Formula & Case & Functional & Remark & Result \\
\hline
OH-terminated amorphous SiO$_{2}$ (4.1 OH nm⁻²) & reaction [C4H9O3P]H* + MoOCl4 → [C4H9O3P]MoOCl3* + HCl at a full inhibitor layer of butylphosphonic acid (bound by BuPO3H2 + OH* → PC4H10O3* + H2O; 3.4 per nm²), 1.45 nm² periodic slab, gas held at 10 Pa & transition-state theory on optB88-vdW//r2SCAN+rVV10 & not checked against measurements; an unconfirmed saddle; one patch of a glass that a learned potential made; the slab has a lower form; with estimated vibrations & Arrhenius activation energy referenced to the adsorbed state at 400 °C 0.81 eV; log10 of the surface reaction rate constant relative to the adsorbed state, k in s⁻¹, T = 400 °C 6.5; log10 of the reaction probability at 400 °C -4.4 \\
amorphous Si$_{3}$N$_{4}$, surface groups: 4.3 NH$_{2}$/nm² + 4.3 NH/nm² & reaction [C6H5S]* + Mo(CO)6 → [C6H5S]Mo(CO)5* + CO at a full inhibitor layer of benzenethiol (bound by PhSH + NH2* → C6H5S* + NH3; 3.4 per nm²), 1.16 nm² periodic slab, gas held at 10 Pa & transition-state theory on optB88-vdW//r2SCAN+rVV10 & not checked against measurements; an unconfirmed saddle; its edge-sharing tetrahedra may be unusually reactive; one patch of a glass that a learned potential made; the slab has a lower form; with estimated vibrations & Arrhenius activation energy referenced to the adsorbed state at 250 °C 2.63 eV; log10 of the surface reaction rate constant relative to the adsorbed state, k in s⁻¹, T = 250 °C -13.2; log10 of the reverse rate constant in s⁻¹ at 250 °C 6.7; log10 of the reaction probability at 250 °C -25.1 \\